compound  case  theory  remark  reactive adsorption energy from the gas (negative if exothermic) [eV]
HCl adsorbed on the hydroxylated monoclinic HfO2 (001) surface (7.6 bridging OH/nm²)  coverage 0.95 per nm², reacted: split into Cl (on Hf) and H (on O), 1 Cl-H bond opened  r²SCAN+rVV10  not checked against measurements; other products may be lower  -1.60
SiCl2 on Si(100)-(2×1) with each dimer atom capped by a single Cl  coverage 0.85 per nm², reacted: SiCl3 (with Cl from the surface, on Si)  rev-vdW-DF2//r²SCAN+rVV10  not checked against measurements; other products may be lower  -1.31
SOCl2 on clean monoclinic ZrO2(-111)  coverage 0.75 per nm², reacted: split into SOCl (on O and Zr) and Cl (on Zr), 1 S-Cl bond opened  RPBE-D3//r²SCAN+rVV10  not checked against measurements; other products may be lower  -2.21
NF3(ads) on clean Co(0001)  coverage 1.19 per nm², reacted: split into N (on Co) and 3 × F (on Co), 3 F-N bonds opened  r²SCAN+rVV10  this method missed its lab check; other products may be lower  -9.04
MoF6 on non-crystalline SiO2 with 2.1 O–SiMe3 and 2.1 OH per nm²  coverage 0.69 per nm², reacted: split into MoCH3F5 (with CH3 from the surface, unbound) and F (on Si), 1 Mo-F bond opened  r²SCAN+rVV10  not checked against measurements; one small patch, and a learned potential made the glass; the surface is metastable, as it has a lower form; other products may be lower  -1.00
ZrCl4/θ-TaN(0001), bare Ta termination  coverage 1.12 per nm², reacted: split into ZrCl2 (on Ta) and 2 × Cl (on Ta), 2 Zr-Cl bonds opened  rev-vdW-DF2  the same calculation in r2SCAN+rVV10 missed its lab check; the surface is metastable, as it has a lower form; other products may be lower  -4.21
Sn(NMe2)4 adsorbed on bare Ru(0001)  coverage 0.99 per nm², reacted: split into SnC6H18N3 (on Ru) and C2H6N (on Ru), 1 Sn-N bond opened  r²SCAN+rVV10  this method missed its lab check; other products may be lower  -5.52
trimethylsilyldimethylamine adsorbed on unpassivated molybdenum (110)  coverage 0.89 per nm², reacted: split into SiC4H12N (on Mo) and CH3 (on Mo), 1 Si-C bond opened  rev-vdW-DF2  the same calculation in r2SCAN+rVV10 missed its lab check; other products may be lower  -2.08
Cl2 adsorbed on TiN(111), with a full layer of O in the places of the next N, and H on one O in three  coverage 1.08 per nm², reacted: split into 2 × Cl (on Ti), 1 Cl-Cl bond opened  vdW-DF2  not checked against measurements; an idealized termination; other products may be lower  -4.30
CF2 adsorbed on fluorinated rutile TiO2(110), with 5.2 terminal F and 5.2 bridging F per nm²  coverage 0.87 per nm², reacted: CF4 (with F2 from the surface, unbound)  rev-vdW-DF2//r²SCAN+rVV10  not checked against measurements; electrons probably enter the slab's conduction band, so it's sensitive to the cell and method; depends on the slab's thickness; the surface is metastable, as it has a lower form; other products may be lower  -1.51
H2S/hydroxylated wz-ZnO(0001) with a bridging OH coverage of 5.6 nm⁻²  coverage 0.92 per nm², reacted: split into SH (on Zn) and H (on O), 1 S-H bond opened  r²SCAN+rVV10  not checked against measurements; the slab has an unscreened polarization field; other products may be lower  -1.94
SiH3(NMe2) adsorbed on bare Si0.5Ge0.5(100), with buckled dimers (p(2×2))  coverage 0.82 per nm², reacted: split into SiH3 (on Ge) and C2H6N (on Si), 1 Si-N bond opened  RPBE-D3//r²SCAN+rVV10  the same calculation in r2SCAN+rVV10 missed its lab check; one random arrangement of the alloy; other products may be lower  -1.66
HI adsorbed on bare α-Al2O3(0001)  coverage 0.73 per nm², reacted: split into I (on Al) and H (on O), 1 I-H bond opened  ωB97M-V//r²SCAN+rVV10  not checked against measurements; other products may be lower  -2.12
Si2H6 adsorption on clean P4_2/mnm SnO2(110)  coverage 0.78 per nm², reacted: split into 2 × SiH3 (on O), 1 Si-Si bond opened  RPBE-D3//r²SCAN+rVV10  not checked against measurements; electrons probably enter the slab's conduction band, so it's sensitive to the cell and method; depends on the slab's thickness; other products may be lower  -3.67
SiCl2(ads) on clean Rh(111)  coverage 1.01 per nm², reacted: split into SiCl (on Rh) and Cl (on Rh), 1 Si-Cl bond opened  r²SCAN+rVV10  this method missed its lab check; other products may be lower  -4.59
MeCHO adsorbed on β-Si3N4(0001) with 6.0 NH2 and 6.0 NH per nm²  coverage 0.67 per nm², reacted: C2H6NO (with NH2 from the surface, on Si)  ωB97M-V//r²SCAN+rVV10  not checked against measurements; other products may be lower  -1.19
HF on hydroxylated β-Ga2O3(010) carrying 5.8 on-top and 5.8 bridging OH groups per square nanometre  coverage 0.73 per nm², reacted: split into F (on Ga) and OH2 (with OH from the surface, unbound), 1 F-H bond opened  RPBE-D3//r²SCAN+rVV10  not checked against measurements; other products may be lower  -0.99
H2S adsorbed on a bare RuAl(110) slab  coverage 1.00 per nm², reacted: split into S (on Al and Ru) and 2 × H (on Ru), 2 S-H bonds opened  rev-vdW-DF2  the same calculation in r2SCAN+rVV10 missed its lab check; other products may be lower  -3.45
InMe3 adsorbed on Ge(100)-(2×1), with one Cl on each dimer atom  coverage 0.78 per nm², reacted: split into InC2H6Cl (with Cl from the surface, unbound) and CH3 (on Ge), 1 In-C bond opened  rev-vdW-DF2//r²SCAN+rVV10  not checked against measurements; other products may be lower  -1.68
SiH3Cl(ads) on clean W(110)  coverage 0.88 per nm², reacted: split into SiH3 (on W) and Cl (on W), 1 Si-Cl bond opened  RPBE  the same calculation in r2SCAN+rVV10 missed its lab check; other products may be lower  -2.55
Cl2 adsorbed on bare Al(111)  coverage 0.91 per nm², reacted: split into 2 × Cl (on Al), 1 Cl-Cl bond opened  RPBE  the same calculation in r2SCAN+rVV10 missed its lab check  -3.97
InMe3 adsorbed on fluorinated bixbyite In2O3(111), with 3.4 bridging F per nm²  coverage 0.56 per nm², reacted: split into InC2H6 (on F and O) and CH3 (on O), 1 In-C bond opened  RPBE-D3//r²SCAN+rVV10  not checked against measurements; electrons probably enter the slab's conduction band, so it's sensitive to the cell and method; other products may be lower  -1.73